First-principles data

Q: What does PET-OMat-S (machine-learned potential) give for trigonal AlGa3N4 (space group P3m1) ((10-10) biaxial strain, ε = +0.5%)?
A: The volume is 11.6 Å^3/atom.

Q: What does LAK give for orthorhombic AlIn2As3 (space group Imm2) (at the lattice parameters of In2AlP3)?
A: The calculated smallest direct gap is 2.040 eV.

Task: estimate the GGA-PBEsol result for orthorhombic LaSb2 (space group Cmcm) ((001) biaxial strain, ε = -1%).
Answer: volume 28.1 Å^3/atom

Q: What does DFT-LDA give for orthorhombic CdSSe4 (space group Pmn21) (-1.6% [100] uniaxial strain)?
A: The electron band mass is 0.29 mₑ.

Task: estimate the optB86b-vdW result for cubic IrFeVGe (space group F-43m) (remark: not the ground state).
Answer: D(E) averaged from about 0.2 eV below to about 0.2 eV above EF 0.808 states/eV per atom, mean magnitude of the group velocity on the Fermi surface 1.884 10⁵ m/s, spin polarization near the Fermi level 70.28 % and largest atomic spin magnetic moment 1.650 Bohr magnetons

Task: estimate the r²SCAN result for TiNbAl4 (space group Amm2).
Answer: ΔEf -0.45 eV atom⁻¹

Q: What does GGA-PBE give for zinc-blende AlP ((111) biaxial strain, ε = -1.6%)?
A: The reciprocal of the direction-averaged inverse hole effective mass is 0.358 mₑ, the strain-induced change in total energy is 6.412 meV per atom and the ⟨σ∥⟩ (tension positive) is -3.091 GPa.

Task: estimate the GGA-PBEsol result for trigonal In3P2As (space group P3m1) ((0001) biaxial strain, ε = -1%).
Answer: volume 25.9 Å^3/atom

Task: estimate the GGA-PBEsol result for tetragonal CuGdSrO4 (space group I4mm).
Answer: volume 12.3 Å^3/atom

Task: estimate the SevenNet-l3i5 (machine-learned potential) result for rhombohedral Al3GaO6 (space group R-3).
Answer: volume 9.7 Å^3/atom

Task: estimate the GGA-PBEsol result for Pb6SeTe5 (space group C2/m) (+2.4% biaxial strain in the (100) plane, other dimensions held).
Answer: calculated band gap Eg 0.65 eV

Task: estimate the PBE+D3(BJ) result for monoclinic W4Se7S (space group Cm) (+2.25% shear deformation between [001] and [010]).
Answer: calculated smallest direct gap 1.200 eV

Q: What does WC give for orthorhombic RuTiBa2O6 (space group Amm2) (remark: doubtful: it includes the strain energy of another functional's geometry)?
A: The ΔEf is -2.53 eV atom⁻¹.

Q: What does SevenNet-0 (machine-learned potential) give for hexagonal AlInS3 (space group P63/mmc)?
A: The B0 is 76 GPa.

Task: estimate the GGA-PBEsol result for orthorhombic HfSiCSn (space group Pmm2) (remark: doubtful).
Answer: mean magnitude of the group velocity on the Fermi surface 3.268 10⁵ m/s

Q: What does r²SCAN give for rhombohedral NbTaLi2O6 (space group R-3) (P = 2.5 GPa)?
A: The electron band mass is 0.65 mₑ.

Q: What does SevenNet-l3i5 (machine-learned potential) give for cubic NbLiKCl6 (space group F-43m)?
A: The ΔEf is -1.47 eV atom⁻¹.

Q: What does GGA-PBE give for SnGeSi4N8 (space group Pm) (+3% biaxial strain in the (001) plane)?
A: The calculated smallest direct gap is 2.602 eV.

Q: What does optB88-vdW give for hexagonal MoWS4 (space group P-6m2) (-2% [11-20] uniaxial strain) (remark: doubtful)?
A: The electron band mass is 0.62 mₑ.

Task: estimate the r²SCAN result for cubic SnZrSr2O6 (space group Fm-3m).
Answer: crystallographic density Dx 5.766 g/cc, mean nearest-neighbour (NN) spacing 2.215 Å, lattice parameter along the a axis 8.214 Å and min. NN distance for Sn 2.040 Å

Q: What does r²SCAN+rVV10 give for rhombohedral MoReS2Se2 (space group R3m) (remark: doubtful: it includes the strain energy of another functional's geometry)?
A: The ΔEf is -0.56 eV atom⁻¹.

Q: What does r²SCAN give for orthorhombic Pb2Cs2Br3I3 (space group Pmmm) (P = 1 GPa)?
A: The reciprocal of the direction-averaged inverse hole effective mass is 0.135 mₑ.

Task: estimate the PET-MAD-S 1.6 (machine-learned potential) result for hexagonal WHfN2 (space group P-6m2) (uniaxial strain ∥ [0001]: -2.4%, transverse dimensions constant).
Answer: strain-induced change in total energy 10.96 meV per atom and uniaxial stress (tension positive) -13.80 GPa

Task: estimate the r²SCAN+rVV10 result for a sheet of WCrO6 (on the lattice of WMoO6) (remark: doubtful).
Answer: VBM depth below vacuum 9.27 eV

Q: What does GGA-PBE give for RbBr2I (space group P4/mmm)?
A: The calculated band gap Eg is 1.22 eV.

Q: What does GGA-PBE give for a two-dimensional (2D) nanosheet of SnZrS4?
A: The average in-plane Young's modulus of the sheet is 57.81 N/m.

Task: estimate the r²SCAN+rVV10 result for tetragonal NiCo3Fe4 (space group P4/mmm).
Answer: D(E) averaged from about 0.2 eV below to about 0.2 eV above EF 0.723 states/eV per atom, spin polarization near the Fermi level -63.51 % and largest atomic spin magnetic moment 3.112 Bohr magnetons

Q: What does GFN1-xTB (tight binding) give for tetragonal SiGe (space group I-4m2)?
A: The lowest zone-center optical phonon frequency (negative if imaginary) is 93.86 cm^-1.

Q: What does WC give for orthorhombic Sn2Pb2S2TeSe (space group Pmm2)?
A: The calculated band gap Eg is 0.00 eV.

Q: What does PET-MAD-S 1.6+D3(BJ) (machine-learned potential) give for InSbSTe2 (space group R3m) (remark: without LO-TO splitting)?
A: The highest Γ-point phonon frequency is 211 cm^-1.

Task: estimate the GGA-PBEsol result for TaOs2Al (space group Fm-3m) (on the lattice of VOs2Al).
Answer: mean nearest-neighbour (NN) spacing 2.590 Å and average of the 8 shortest interatomic distances from the Ta site 2.590 Å

Task: estimate the rVV10 result for monoclinic NbTi3O8 (space group P2/m) ((100) biaxial strain, ε = -3%) (remark: doubtful).
Answer: D(E) averaged from about 0.4 eV below to about 0.4 eV above EF 0.279 states/eV per atom